Calculated properties

Formula & Theory & Remark & n-type Schottky barrier height [eV] & p-type Schottky barrier height [eV] \\
\hline
ZrSi2–CdS (10-10) interface & r²SCAN with HSE06 band edges & this method failed a lab check: a barrier's change between two contacts on one III–V crystal; this method failed a lab check: a barrier's change between two nitrides or other such compounds on Si or Ge & 0.23 & 1.93 \\